Computed values

silver cluster (n = 6) on a bare theta-phase TaN(0001) substrate with an tantalum-terminated surface, unreacted with the surface
functional: r²SCAN+rVV10
remark: this method missed its lab check; the program warned about an electronic state; the slab's magnetism may be an artefact
energy of the heaped or upright form less the flat-lying form: 1.09 eV

a 2-atom Pt cluster on Ru(0001), with a quarter layer of O in hcp hollows (2×2), unreacted with the surface
functional: RPBE
remark: the same calculation in r2SCAN+rVV10 missed its lab check; rests on an intact structure that is metastable against reacting with the surface
energy of the heaped or upright form less the flat-lying form: 1.72 eV

Ir_5 on β-Si3N4(10-10) (4.5 NH2 nm⁻² and 4.5 NH nm⁻²), unreacted with the surface
functional: rev-vdW-DF2
remark: the same calculation in r2SCAN+rVV10 missed its lab check; may include a change of the surface itself; rests on an intact structure that is metastable against reacting with the surface; the flat form isn't level
energy of the heaped or upright form less the flat-lying form: -0.49 eV

a 5-atom Cu cluster on bare α-Al2O3(0001), unreacted with the surface
functional: GGA-PBEsol
remark: the same calculation in r2SCAN+rVV10 missed its lab check; the flat form isn't level
energy of the heaped or upright form less the flat-lying form: 0.30 eV

Au_4 on bare Si(100)-p(2×2) with tilted (buckled) dimers, unreacted with the surface
functional: r²SCAN+rVV10
remark: this method missed its lab check; may include a change of the surface itself; rests on an intact structure that is metastable against reacting with the surface
energy of the heaped or upright form less the flat-lying form: 0.80 eV

Ir4 cluster adsorbed on clean AlN(10-10), unreacted with the surface
functional: HSE06+D3(BJ)//r²SCAN+rVV10
remark: the same calculation in r2SCAN+rVV10 missed its lab check; a larger cell may hold a lower, longer shape; the flat form isn't level
energy of the heaped or upright form less the flat-lying form: 0.67 eV

6-atom Ru cluster on single-layer hexagonal BN, unreacted with the surface
functional: rev-vdW-DF2
remark: the same calculation in r2SCAN+rVV10 missed its lab check
energy of the heaped or upright form less the flat-lying form: -3.24 eV

Ru_6 cluster on α-cristobalite SiO2(101) with 4.9 single silanols per nm², unreacted with the surface
functional: HSE06+D3(BJ)//r²SCAN+rVV10
remark: the same calculation in r2SCAN+rVV10 missed its lab check; may include a change of the surface itself; rests on an intact structure that is metastable against reacting with the surface; the program warned about an electronic state; the flat form isn't level
energy of the heaped or upright form less the flat-lying form: -3.29 eV

Sn cluster with 2 atoms on Co(0001), unreacted with the surface
functional: RPBE
remark: the same calculation in r2SCAN+rVV10 missed its lab check
energy of the heaped or upright form less the flat-lying form: 2.10 eV

a 6-atom Nb cluster on Cu(111), unreacted with the surface
functional: GGA-PBEsol
remark: the same calculation in r2SCAN+rVV10 missed its lab check; a larger cell may hold a lower, longer shape
energy of the heaped or upright form less the flat-lying form: 0.49 eV

6-atom ruthenium cluster supported on monolayer HfS2 in the 1T phase, unreacted with the surface
functional: rev-vdW-DF2
remark: the same calculation in r2SCAN+rVV10 missed its lab check; a larger cell may hold a lower, longer shape; rests on an intact structure that is metastable against reacting with the surface; the flat form isn't level
energy of the heaped or upright form less the flat-lying form: 0.00 eV

Rh_5 on TiN(111):O, with O in all sites of the next N layer, unreacted with the surface
functional: r²SCAN+rVV10
remark: this method missed its lab check; rests on an intact structure that is metastable against reacting with the surface; an idealized termination
energy of the heaped or upright form less the flat-lying form: -1.04 eV

Mo_2 on single-layer WS2, unreacted with the surface
functional: HSE06+D3(BJ)//r²SCAN+rVV10
remark: the same calculation in r2SCAN+rVV10 missed its lab check
energy of the heaped or upright form less the flat-lying form: 0.23 eV

Rh cluster with 5 atoms on W(110), unreacted with the surface
functional: GGA-PBEsol
remark: the same calculation in r2SCAN+rVV10 missed its lab check
energy of the heaped or upright form less the flat-lying form: 3.13 eV

Ru cluster with 6 atoms on Ta(110), unreacted with the surface
functional: RPBE
remark: the same calculation in r2SCAN+rVV10 missed its lab check
energy of the heaped or upright form less the flat-lying form: 2.81 eV

Sb cluster with 3 atoms on Mo(110), unreacted with the surface
functional: r²SCAN+rVV10
remark: this method missed its lab check
energy of the heaped or upright form less the flat-lying form: 3.02 eV

Cu_5 on single-layer WSe2, unreacted with the surface
functional: rev-vdW-DF2
remark: the same calculation in r2SCAN+rVV10 missed its lab check; the flat form isn't level
energy of the heaped or upright form less the flat-lying form: -0.01 eV

a 6-atom Al cluster on 4H-SiC(0001), with one H on each top Si atom, unreacted with the surface
functional: rev-vdW-DF2
remark: the same calculation in r2SCAN+rVV10 missed its lab check; a larger cell may hold a lower, longer shape
energy of the heaped or upright form less the flat-lying form: -0.80 eV

Ni6/MoS2 monolayer, freestanding, with 1 in 16 top S atoms vacant, unreacted with the surface
functional: rev-vdW-DF2
remark: the same calculation in r2SCAN+rVV10 missed its lab check; the flat form isn't level
energy of the heaped or upright form less the flat-lying form: -0.28 eV

Cu6 cluster adsorbed on clean TiC(100), unreacted with the surface
functional: RPBE
remark: the same calculation in r2SCAN+rVV10 missed its lab check
energy of the heaped or upright form less the flat-lying form: 0.00 eV

Ir5 cluster adsorbed on clean IrO2(110), unreacted with the surface
functional: GGA-PBEsol
remark: the same calculation in r2SCAN+rVV10 missed its lab check; the thin slab distorts
energy of the heaped or upright form less the flat-lying form: -1.18 eV

a 4-atom Ta cluster on bare monoclinic HfO2(-111), unreacted with the surface
functional: rev-vdW-DF2
remark: the same calculation in r2SCAN+rVV10 missed its lab check
energy of the heaped or upright form less the flat-lying form: 0.14 eV

6-atom Mo cluster on bare Si0.5Ge0.5(100), with buckled dimers (p(2×2)), unreacted with the surface
functional: rev-vdW-DF2
remark: the same calculation in r2SCAN+rVV10 missed its lab check; may include a change of the surface itself; an atom lies within the surface; a larger cell may hold a lower, longer shape; rests on an intact structure that is metastable against reacting with the surface; the flat form isn't level
energy of the heaped or upright form less the flat-lying form: -1.64 eV

Cu3 cluster adsorbed on clean GaAs(110), unreacted with the surface
functional: r²SCAN+rVV10
remark: this method missed its lab check; an atom lies within the surface
energy of the heaped or upright form less the flat-lying form: 0.01 eV